First-principles data

We ran PBE0-D3(BJ)//ωB97X-D3(BJ) on the gas-phase dissociation AsH2(OMe) → AsH(OMe) + H (remark: not checked against measurements) and found that its bond dissociation energy at 0 K is 2.86 eV.